Task: estimate the HSE06 result for shandite-type Pd3Pb2Se2.
Answer: calculated electronic band gap 0.0 eV

Task: estimate the r2SCAN+rVV10 result for Cs3Zr7BCl20 (space group R-3c).
Answer: calculated electronic band gap 1.4 eV